Simulation summary

the gas-phase reaction SiFI3 → SiFI + I2; PBE0-D3(BJ) (remark: not checked against measurements); 298 K enthalpy of reaction: 291.3 kJ mol⁻¹; Δ_rS(298 K, 1 bar): 168 J/(mol K)